First-principles data

r²SCAN+rVV10 run on (110)-oriented molybdenum with a clean surface, etch step CH3F(g) → CH3 (on 3 Mo) + F (on 3 Mo) (CH3F breaking its C-F bond), surface area of 1.12 nm² per cell (remark: not checked against measurements) finished: reaction energy relative to the separated reactants = -2.93 eV
optB88-vdW//rev-vdW-DF2 run on reaction Ru(C6H6)(chd)* → Ru(cyclo[CH2CHCHCHCHCH])(C6H6)* + H* on Ru(10-15), chd: 1,3-cyclohexadiene (remark: this method puts whole depositions too far uphill) finished: reaction energy for separately adsorbed reactants and products = -2.14 eV
RPBE//rev-vdW-DF2 run on loss of one H atom from adsorbed CH₃CH₂CH₃ to the surface, forming CH₃CHCH₃* and H*, on Si-terminated TiSi₂ (C54) (111) (remark: not checked against measurements) finished: reaction energy for separately adsorbed reactants and products = 0.50 eV
optB88-vdW//rev-vdW-DF2 run on the reaction SiCl4* → SiCl3* + Cl* on Co/Si-terminated CoSi2(110) (remark: not checked against measurements) finished: reaction energy for separately adsorbed reactants and products = -0.89 eV
optB88-vdW//r²SCAN+rVV10 run on a-SiO₂ with an OH site density of 4.1 sites/nm², reaction O-H* + Ru(PhEt)(Et-chd) → O-Ru(PhEt)(Et-chd·H)* (Ru(PhEt)(Et-chd) = (1-ethyl-1,4-cyclohexadiene)(ethylbenzene)ruthenium) at a full inhibitor layer of (dimethylamino)trimethylsilane (bound by SiMe3(NMe2) + H* → SiC3H9* + C2H7N; 2.8 per nm²), A = 1.45 nm² per cell (remark: not checked against measurements; a spectator ligand has slipped on or left its metal; one patch of a glass that a learned potential made; the slab has a lower form) finished: ΔEr for forming the adsorbed products from the non-interacting reactants = 1.85 eV
rev-vdW-DF2 run on CNH₂* dissociation into NH₂* and C* on Rh(111) (remark: not checked against measurements) finished: reaction energy for separately adsorbed reactants and products = 0.33 eV
optB88-vdW//rev-vdW-DF2 run on C₂H₆* → 2 CH₃* on Al/Co-terminated CoAl(110) (remark: not checked against measurements) finished: reaction energy for separately adsorbed reactants and products = 0.03 eV
r²SCAN+rVV10//rev-vdW-DF2 run on the reaction SiBr2CH3* → CH3* + SiBr2* on Si-terminated tetragonal MoSi2(112) (remark: not checked against measurements) finished: reaction energy for separately adsorbed reactants and products = -0.22 eV